First-principles data

Calculations on Fe2OsAl (P4/nmm, tetragonal) with r²SCAN yield a self-consistent anisotropy field in r2SCAN of -32.2 T, a self-consistent magnetic hardness κ in r2SCAN of 0.00, a self-consistent bound on the energy product in r2SCAN of 0 kJ/m³ and a magnetisation μ0M in r2SCAN of 1.17 T.

With r²SCAN, we obtain for Fe6C (P-3m1, trigonal) a self-consistent anisotropy field in r2SCAN of 2.1 T, a self-consistent magnetic hardness κ in r2SCAN of 0.67, a self-consistent bound on the energy product in r2SCAN of 1088 kJ/m³ and a magnetisation μ0M in r2SCAN of 2.34 T.

With r²SCAN, we obtain for FeCoP (P-62m, hexagonal) a self-consistent anisotropy field in r2SCAN of -0.4 T, a self-consistent magnetic hardness κ in r2SCAN of 0.00, a self-consistent bound on the energy product in r2SCAN of 0 kJ/m³ and a magnetisation μ0M in r2SCAN of 0.80 T.

Calculations on Mn3Fe6Ir3Ga4 (Cm, monoclinic) with r²SCAN yield a self-consistent anisotropy field in r2SCAN of 1.9 T, a self-consistent magnetic hardness κ in r2SCAN of 0.96, a self-consistent bound on the energy product in r2SCAN of 203 kJ/m³ and a magnetisation μ0M in r2SCAN of 1.01 T.

With r²SCAN, we obtain for MnTe2 (manganese ditelluride) (P-3m1, trigonal) a self-consistent anisotropy field in r2SCAN of 28.2 T, a self-consistent magnetic hardness κ in r2SCAN of 5.55, a self-consistent bound on the energy product in r2SCAN of 42 kJ/m³ and a magnetisation μ0M in r2SCAN of 0.46 T.